Simulation summary

AlCl₃ adsorbed on fluorinated anatase TiO₂(101), with 5.2 terminal F and 5.2 bridging F per nm², coverage 0.86 per nm², intact by RPA@PBEsol//r²SCAN+rVV10 (remark: not checked against measurements; counts from the monomer, though the vapour can be largely dimers) => adsorption energy (negative if bound) -0.83 eV
Ru [P6₃/mmc], under a constant hydrostatic pressure of 4 GPa, in shear on (0001) along [1-100], other stresses relaxed, stress and strain counted from the hydrostatic state by DFT-r2SCAN => strain normal to the plane (at 1.4% shear strain) 0.0 %, strain normal to the plane (at 3.5% shear strain) 0.1 %, strain normal to the plane (at 7% shear strain) 0.4 %, strain normal to the plane (at 10.5% shear strain) 0.8 %, strain normal to the plane (at 12.2% shear strain) 1.1 %, strain normal to the plane (at 14% shear strain) 1.4 %
the aqueous cleavage of the Si-O bond of Si(OH)3-OAl(OH)2(H2O) (a cluster model of a silicate of Al) by HF, 3 further explicit waters, etchant at 1 mol/L, an alternative to the lowest path found, associative path by ωB97M-V/SMD//B3LYP-D4 (remark: this method missed its lab check; the metal has fewer neighbors than in many solids, so may react far more easily than its film; the metal may hold too few waters; forms with a further bridge, which can be much lower, were left out) => Gibbs energy barrier at 25 °C (largest rise from the reactants or any minimum reached first) 68.0 kJ/mol
bare a-InGaZnO₄, Si atom (bonded to 3 H and N, and to O of the surface) of intact adsorbed trisilylamine, coverage 0.86 per nm² by HSE06 ΔSCF on r²SCAN+rVV10 geometries (remark: its lab check passed, but had no case like this; one small patch, and a learned potential made the glass; at best metastable, as a reacted form is lower) => core-level Si 2p3/2 binding energy (from the vacuum level of the adsorbate-free surface, calibrated to one measured line) 106.92 eV
Pbcn HfO₂ (101) slab in vacuum (8 cation layers), indexed on a 4.9 × 5.7 × 5.2 Å cell, bare by r²SCAN+rVV10 (remark: not checked against measurements; the k-mesh can miss a band edge) => ionisation energy (mean of both faces) 6.82 eV, electron affinity (mean of both faces) 2.36 eV, calculated band gap (counting any surface states) 4.46 eV
amorphous In-Ga-Zn oxide (In:Ga:Zn = 2:1:1), Ga atom (with a share of the trapped electrons; neighbours O at 1.84, 1.87 and 1.93 Å; nearest metal In at 2.81 Å; 1.62 Å from the defect) at an O vacancy (charge 0; the missing O was bonded to 2 In and 1 Ga; nearest metals Ga at 1.6 Å, In at 1.9 Å, In at 2.6 Å, Zn at 2.7 Å and Zn at 2.9 Å) by DFT-r2SCAN (remark: not checked against measurements; a learned potential made the glass; with the core hole its sign may differ) => initial-state Ga 1s binding-energy shift (relative to its element's mean in the defect-free film) 0.10 eV, initial-state Ga 1s binding-energy shift (relative to the same atom without the defect) 0.12 eV
layered hexagonal (held flat) GaN with Sc on 37.5% of the cation sites, stress-free, one quasi-random Ga30Sc18N48 cell by r²SCAN+rVV10 => mean Bader charge of Ga 1.67 e, mean Bader charge of Sc 1.90 e, mean Bader charge of N -1.75 e
bare Si(100) p(2×2) surface with tilted dimers, surface Si atom (bonded to 3 Si, and to C of the adsorbate; 0.3 Å below the adsorbate-free surface's top heavy atom) beside intact adsorbed RuCp2, coverage 0.85 per nm² by r²SCAN ΔSCF on r²SCAN+rVV10 geometries (remark: its lab check passed, but had no case like this; partly dissociated, with a bond stretched by over 18%) => core-level Si 2p3/2 binding energy (from the vacuum level of the adsorbate-free surface, calibrated to one measured line) 104.07 eV, core-level Si 2p3/2 binding-energy shift (relative to the substrate's own line) -0.17 eV, initial-state part of the Si 2p3/2 shift (relative to the substrate's own line) -0.34 eV, final-state (screening) part of the Si 2p3/2 shift (relative to the substrate's own line) 0.17 eV